Simulation summary

Q: What does ωB97M-V//ωB97X-D3(BJ) give for the gas-phase reaction MoO2Br2 + Si(OH)(CH3)(OSiH3)2 → MoO(OSi(CH3)(OSiH3)2)(OH)Br2 (second reactant: a molecular model of a silanol beside a methyl; surface modeled: a low-k organosilicate)?
A: The Eckart transmission coefficient for the highest-energy transition state at 100 °C is 4, the Eckart transmission coefficient for the highest-energy transition state at 200 °C is 2.2, the Eckart transmission coefficient for the highest-energy transition state at 300 °C is 1.7 and the Eckart transmission coefficient for the highest-energy transition state at 400 °C is 1.5.

Q: What does ωB97M-V//ωB97X-D3(BJ) give for the gas-phase oxidative addition Pt(CH3)2(cod) + NH3 → PtH(CH3)2(NH2)(cod) (cod: 1,5-cyclooctadiene)?
A: The Eckart transmission coefficient for the highest-energy transition state at 100 °C is 2.2, the Eckart transmission coefficient for the highest-energy transition state at 200 °C is 1.6, the Eckart transmission coefficient for the highest-energy transition state at 300 °C is 1.4 and the Eckart transmission coefficient for the highest-energy transition state at 400 °C is 1.3.

Q: What does ωB97M-V//ωB97X-D3(BJ) give for MoCl5 + N2H4 → Mo(NH2NH)Cl4 + HCl (gas-phase protonolysis)?
A: The Eckart transmission coefficient for the highest-energy transition state at 100 °C is 1, the Eckart transmission coefficient for the highest-energy transition state at 200 °C is 1, the Eckart transmission coefficient for the highest-energy transition state at 300 °C is 1 and the Eckart transmission coefficient for the highest-energy transition state at 400 °C is 1.

Q: What does ωB97M-V//ωB97X-D3(BJ) give for the gas-phase protolysis IrCp(CO)2 + HI → IrI(CO)2 + CpH?
A: The Eckart transmission coefficient for the highest-energy transition state at 100 °C is 2.4, the Eckart transmission coefficient for the highest-energy transition state at 200 °C is 1.7, the Eckart transmission coefficient for the highest-energy transition state at 300 °C is 1.4 and the Eckart transmission coefficient for the highest-energy transition state at 400 °C is 1.3.

Q: What does ωB97M-V//ωB97X-D3(BJ) give for the gas-phase reaction Hf(N(CH3)2)3Cp + cyclo[NHSiH2NHSiH2] → Hf(cyclo[NSiH2NHSiH2])(N(CH3)2)3 + CpH (second reactant: a molecular model of a silazane ring of two Si; surface modeled: silicon nitride)?
A: The Eckart transmission coefficient for the highest-energy transition state at 100 °C is 3.4, the Eckart transmission coefficient for the highest-energy transition state at 200 °C is 2, the Eckart transmission coefficient for the highest-energy transition state at 300 °C is 1.6 and the Eckart transmission coefficient for the highest-energy transition state at 400 °C is 1.4.

Task: estimate the ωB97M-V//ωB97X-D3(BJ) result for the gas-phase reaction Hf(CH3O)(MeCp)2(CH3) + SiH3OH → Hf(OSiH3)(MeCp)2(CH3) + CH3OH (second reactant: a molecular model of a lone silanol, in its smallest model; surface modeled: silica).
Answer: Eckart transmission coefficient for the highest-energy transition state at 100 °C 1, Eckart transmission coefficient for the highest-energy transition state at 200 °C 1, Eckart transmission coefficient for the highest-energy transition state at 300 °C 1 and Eckart transmission coefficient for the highest-energy transition state at 400 °C 1

Task: estimate the ωB97M-V//ωB97X-D3(BJ) result for the gas-phase reaction Hf(CH3)2Cp2 + Si(NH2)4 → Hf(CH3)(NH2)Cp2 + Si(CH3)(NH2)3 (second reactant: a molecular model of an amino group; surface modeled: silicon nitride) (remark: another of the model's groups binds in the highest saddle, which may lie too low).
Answer: Eckart transmission coefficient for the highest-energy transition state at 100 °C 1, Eckart transmission coefficient for the highest-energy transition state at 200 °C 1, Eckart transmission coefficient for the highest-energy transition state at 300 °C 1 and Eckart transmission coefficient for the highest-energy transition state at 400 °C 1

Task: estimate the ωB97M-V//ωB97X-D3(BJ) result for the gas-phase reaction HfI4 + Si(NH2)(OSiH3)3 → Hf(NHSi(OSiH3)3)I3 + HI (second reactant: a molecular model of an amino group on oxide; surface modeled: silicon oxynitride) (remark: another of the model's groups binds in the highest saddle, which may lie too low).
Answer: Eckart transmission coefficient for the highest-energy transition state at 100 °C 1.1, Eckart transmission coefficient for the highest-energy transition state at 200 °C 1.1, Eckart transmission coefficient for the highest-energy transition state at 300 °C 1.1 and Eckart transmission coefficient for the highest-energy transition state at 400 °C 1

Q: What does ωB97M-V//ωB97X-D3(BJ) give for the gas-phase reaction MoOF4 + SiH(NH2)3 → MoH(OSi(NH2)3)F4 (second reactant: a molecular model of a hydride on nitride; surface modeled: silicon nitride) (remark: another of the model's groups binds in the highest saddle, which may lie too low)?
A: The Eckart transmission coefficient for the highest-energy transition state at 100 °C is 1, the Eckart transmission coefficient for the highest-energy transition state at 200 °C is 1, the Eckart transmission coefficient for the highest-energy transition state at 300 °C is 1 and the Eckart transmission coefficient for the highest-energy transition state at 400 °C is 1.

Q: What does ωB97M-V//ωB97X-D3(BJ) give for the vapor-phase conversion of WCl6 and SiH(CH3)3 into WHCl5 and SiCl(CH3)3 by exchange of ligands?
A: The Eckart transmission coefficient for the highest-energy transition state at 100 °C is 1, the Eckart transmission coefficient for the highest-energy transition state at 200 °C is 1, the Eckart transmission coefficient for the highest-energy transition state at 300 °C is 1 and the Eckart transmission coefficient for the highest-energy transition state at 400 °C is 1.

Q: What does ωB97M-V//ωB97X-D3(BJ) give for the gas-phase reaction HfCpCl3 + Si(NH2)(OSiH3)3 → Hf(NH2)Cl3 + Si(OSiH3)3(cyclo[CHCHCHCHCH]) (second reactant: a molecular model of an amino group on oxide; surface modeled: silicon oxynitride) (remark: another of the model's groups binds in the highest saddle, which may lie too low)?
A: The Eckart transmission coefficient for the highest-energy transition state at 100 °C is 1, the Eckart transmission coefficient for the highest-energy transition state at 200 °C is 1, the Eckart transmission coefficient for the highest-energy transition state at 300 °C is 1 and the Eckart transmission coefficient for the highest-energy transition state at 400 °C is 1.

Task: estimate the ωB97M-V//ωB97X-D3(BJ) result for the vapor-phase conversion of Ti(CH3)Cl3 and AlH3 into TiHCl3 and AlH2(CH3) by exchange of ligands.
Answer: Eckart transmission coefficient for the highest-energy transition state at 100 °C 1, Eckart transmission coefficient for the highest-energy transition state at 200 °C 1, Eckart transmission coefficient for the highest-energy transition state at 300 °C 1 and Eckart transmission coefficient for the highest-energy transition state at 400 °C 1

Q: What does ωB97M-V//ωB97X-D3(BJ) (ωB97X-V for some structures) give for the gas-phase reaction MoOF4 + HOSiH2OSiH2OH → Mo(OSiH2OSiH2OH)(OH)F4 (second reactant: a molecular model of a pair of neighbouring silanols; surface modeled: silica)?
A: The Eckart transmission coefficient for the highest-energy transition state at 100 °C is 3.9, the Eckart transmission coefficient for the highest-energy transition state at 200 °C is 2.2, the Eckart transmission coefficient for the highest-energy transition state at 300 °C is 1.7 and the Eckart transmission coefficient for the highest-energy transition state at 400 °C is 1.5.

Q: What does ωB97M-V//ωB97X-D3(BJ) give for the gas-phase reaction MoO2Br2 + Si(NH2)4 → MoO2(NHSi(NH2)3)Br + HBr (second reactant: a molecular model of an amino group; surface modeled: silicon nitride) (remark: another of the model's groups binds in the highest saddle, which may lie too low)?
A: The Eckart transmission coefficient for the highest-energy transition state at 100 °C is 1, the Eckart transmission coefficient for the highest-energy transition state at 200 °C is 1, the Eckart transmission coefficient for the highest-energy transition state at 300 °C is 1 and the Eckart transmission coefficient for the highest-energy transition state at 400 °C is 1.

Task: estimate the ωB97M-V//ωB97X-D3(BJ) result for the gas-phase silylation MoH2Cp2 + SiH4 → MoH2(SiH3)Cp + CpH.
Answer: singlet-path transmission coefficient κ (Eckart tunneling, highest TS, 100 °C) 1, singlet-path transmission coefficient κ (Eckart tunneling, highest TS, 200 °C) 1, singlet-path transmission coefficient κ (Eckart tunneling, highest TS, 300 °C) 1 and singlet-path transmission coefficient κ (Eckart tunneling, highest TS, 400 °C) 1

Q: What does ωB97M-V//ωB97X-D3(BJ) give for the formation of Co(SiH3)2(CO)3 from Co(CO)3 and Si2H6 by gas-phase oxidative addition?
A: The Eckart transmission coefficient for the highest-energy transition state at 100 °C is 1, the Eckart transmission coefficient for the highest-energy transition state at 200 °C is 1, the Eckart transmission coefficient for the highest-energy transition state at 300 °C is 1 and the Eckart transmission coefficient for the highest-energy transition state at 400 °C is 1.

Q: What does ωB97M-V//ωB97X-D3(BJ) give for the gas-phase oxidative addition Ru(C2H5)Cp(CO) + SiH4 → RuH(C2H5)(SiH3)Cp(CO)?
A: The Eckart transmission coefficient for the highest-energy transition state at 100 °C is 1, the Eckart transmission coefficient for the highest-energy transition state at 200 °C is 1, the Eckart transmission coefficient for the highest-energy transition state at 300 °C is 1 and the Eckart transmission coefficient for the highest-energy transition state at 400 °C is 1.

Q: What does ωB97M-V//ωB97X-D3(BJ) give for the gas-phase reaction Hf(CH3O)3Cp + SiH3OH → Hf(OSiH3)(CH3O)2Cp + CH3OH (second reactant: a molecular model of a lone silanol, in its smallest model; surface modeled: silica)?
A: The Eckart transmission coefficient for the highest-energy transition state at 100 °C is 1, the Eckart transmission coefficient for the highest-energy transition state at 200 °C is 1, the Eckart transmission coefficient for the highest-energy transition state at 300 °C is 1 and the Eckart transmission coefficient for the highest-energy transition state at 400 °C is 1.

Q: What does ωB97M-V//ωB97X-D3(BJ) give for the formation of RuH4(PF3)3 from RuH2(PF3)3 and H2 by gas-phase oxidative addition?
A: The Eckart transmission coefficient for the highest-energy transition state at 100 °C is 1, the Eckart transmission coefficient for the highest-energy transition state at 200 °C is 1, the Eckart transmission coefficient for the highest-energy transition state at 300 °C is 1 and the Eckart transmission coefficient for the highest-energy transition state at 400 °C is 1.

Task: estimate the ωB97M-V//ωB97X-D3(BJ) result for the gas-phase silylation VOCl3 + Si2H6 → VO(SiH3)Cl2 + SiH3Cl.
Answer: Eckart transmission coefficient for the highest-energy transition state at 100 °C 1, Eckart transmission coefficient for the highest-energy transition state at 200 °C 1, Eckart transmission coefficient for the highest-energy transition state at 300 °C 1 and Eckart transmission coefficient for the highest-energy transition state at 400 °C 1

Task: estimate the ωB97M-V//ωB97X-D3(BJ) result for the protolytic cleavage of a ligand from MoCl5 by (CH3)3CNH2 yielding Mo((CH3)3CNH)Cl4 and HCl in the gas phase.
Answer: Eckart transmission coefficient for the highest-energy transition state at 100 °C 1.3, Eckart transmission coefficient for the highest-energy transition state at 200 °C 1.2, Eckart transmission coefficient for the highest-energy transition state at 300 °C 1.1 and Eckart transmission coefficient for the highest-energy transition state at 400 °C 1.1

Q: What does ωB97M-V//ωB97X-D3(BJ) give for the gas-phase abstraction Ni(EtCp)2 + OH → Ni(cyclo[C(CHCH3)CHCHCHCH])(EtCp) + H2O?
A: The Eckart transmission coefficient for the highest-energy transition state at 100 °C is 1, the Eckart transmission coefficient for the highest-energy transition state at 200 °C is 1, the Eckart transmission coefficient for the highest-energy transition state at 300 °C is 1 and the Eckart transmission coefficient for the highest-energy transition state at 400 °C is 1.

Q: What does ωB97M-V//ωB97X-D3(BJ) give for the gas-phase reaction CoCp(CO) + Si(OH)2(OSiH3)2 → CoH(OSi(OH)(OSiH3)2)Cp(CO) (second reactant: a molecular model of a geminal silanol; surface modeled: silica)?
A: The singlet-path transmission coefficient κ (Eckart tunneling, highest TS, 100 °C) is 3, the singlet-path transmission coefficient κ (Eckart tunneling, highest TS, 200 °C) is 1.9, the singlet-path transmission coefficient κ (Eckart tunneling, highest TS, 300 °C) is 1.5 and the singlet-path transmission coefficient κ (Eckart tunneling, highest TS, 400 °C) is 1.4.

Task: estimate the ωB97M-V//ωB97X-D3(BJ) result for the gas-phase reaction Si(CH3)3(OCH3) + Si(OOH)(OSiH3)3 → Si(CH3)3(OOSi(OSiH3)3) + CH3OH (second reactant: a molecular model of a hydroperoxide; surface modeled: silica).
Answer: Eckart transmission coefficient for the highest-energy transition state at 100 °C 1, Eckart transmission coefficient for the highest-energy transition state at 200 °C 1, Eckart transmission coefficient for the highest-energy transition state at 300 °C 1 and Eckart transmission coefficient for the highest-energy transition state at 400 °C 1

Q: What does ωB97M-V//ωB97X-D3(BJ) give for the formation of MoH(NH2)I4 from MoI4 and NH3 by gas-phase oxidative addition?
A: The singlet-path transmission coefficient κ (Eckart tunneling, highest TS, 100 °C) is 2.7, the singlet-path transmission coefficient κ (Eckart tunneling, highest TS, 200 °C) is 1.8, the singlet-path transmission coefficient κ (Eckart tunneling, highest TS, 300 °C) is 1.5 and the singlet-path transmission coefficient κ (Eckart tunneling, highest TS, 400 °C) is 1.3.

Task: estimate the ωB97M-V//ωB97X-D3(BJ) result for the gas-phase abstraction Ru(EtCp)(dmpd) + H → Ru(cyclo[C(CH2CH2)CHCHCHCH])(dmpd) + H2 (dmpd: 2,4-dimethylpentadienyl).
Answer: Eckart transmission coefficient for the highest-energy transition state at 100 °C 1.6, Eckart transmission coefficient for the highest-energy transition state at 200 °C 1.4, Eckart transmission coefficient for the highest-energy transition state at 300 °C 1.3 and Eckart transmission coefficient for the highest-energy transition state at 400 °C 1.2

Q: What does ωB97M-V//ωB97X-D3(BJ) give for the formation of CH3Si(CH3)2SiH3 from SiH(CH3)3 and SiH2 via gas-phase insertion?
A: The Eckart transmission coefficient for the highest-energy transition state at 100 °C is 1, the Eckart transmission coefficient for the highest-energy transition state at 200 °C is 1, the Eckart transmission coefficient for the highest-energy transition state at 300 °C is 1 and the Eckart transmission coefficient for the highest-energy transition state at 400 °C is 1.

Task: estimate the ωB97M-V//ωB97X-D3(BJ) result for the addition MoO2F2(g) + CH3OH(g) → MoO(CH3O)(OH)F2(g).
Answer: Eckart transmission coefficient for the highest-energy transition state at 100 °C 4.8, Eckart transmission coefficient for the highest-energy transition state at 200 °C 2.5, Eckart transmission coefficient for the highest-energy transition state at 300 °C 1.8 and Eckart transmission coefficient for the highest-energy transition state at 400 °C 1.6

Q: What does ωB97M-V//ωB97X-D3(BJ) (ωB97X-V for some structures) give for the gas-phase reaction MoO2Br2 + Si(NH2)4 → MoO(OSi(NH2)3)(NH2)Br2 (second reactant: a molecular model of an amino group; surface modeled: silicon nitride) (remark: another of the model's groups binds in the highest saddle, which may lie too low)?
A: The Eckart transmission coefficient for the highest-energy transition state at 100 °C is 1, the Eckart transmission coefficient for the highest-energy transition state at 200 °C is 1, the Eckart transmission coefficient for the highest-energy transition state at 300 °C is 1 and the Eckart transmission coefficient for the highest-energy transition state at 400 °C is 1.

Q: What does ωB97M-V//ωB97X-D3(BJ) give for the gas-phase reaction Si(OCH3)3(CH2CH2CH3) + Si(OH)2(OSiH3)2 → Si(OCH3)2(CH2CH2CH3)(OSi(OH)(OSiH3)2) + CH3OH (second reactant: a molecular model of a geminal silanol; surface modeled: silica)?
A: The Eckart transmission coefficient for the highest-energy transition state at 100 °C is 1.6, the Eckart transmission coefficient for the highest-energy transition state at 200 °C is 1.3, the Eckart transmission coefficient for the highest-energy transition state at 300 °C is 1.2 and the Eckart transmission coefficient for the highest-energy transition state at 400 °C is 1.2.

Task: estimate the ωB97M-V//ωB97X-D3(BJ) result for the gas-phase ligand exchange Al(CH3CH(CH3)O)(CH3)2 + Si2H6 → AlH(CH3CH(CH3)O)(CH3) + CH3SiH2SiH3.
Answer: Eckart transmission coefficient for the highest-energy transition state at 100 °C 1.1, Eckart transmission coefficient for the highest-energy transition state at 200 °C 1.1, Eckart transmission coefficient for the highest-energy transition state at 300 °C 1 and Eckart transmission coefficient for the highest-energy transition state at 400 °C 1

Task: estimate the ωB97M-V//ωB97X-D3(BJ) result for the gas-phase abstraction SiH2Cl2 + NH2 → SiHCl2 + NH3.
Answer: Eckart transmission coefficient for the highest-energy transition state at 100 °C 1.9, Eckart transmission coefficient for the highest-energy transition state at 200 °C 1.5, Eckart transmission coefficient for the highest-energy transition state at 300 °C 1.3 and Eckart transmission coefficient for the highest-energy transition state at 400 °C 1.2